First-principles data

According to PBEsol, a (100) slab of orthorhombic InSb (indium antimonide) [Imm2, orthorhombic] (14.0 Å film) has a work function of 4.11 eV. Experiment gives InSb (zinc blende, F-43m) a work function of 4.77 eV.

At the r2SCAN level, monoclinic Mo$_{2}$TiHfSi$_{4}$(100) surface [C2/m, monoclinic] (12.5 Å film) shows a work function of 3.92 eV.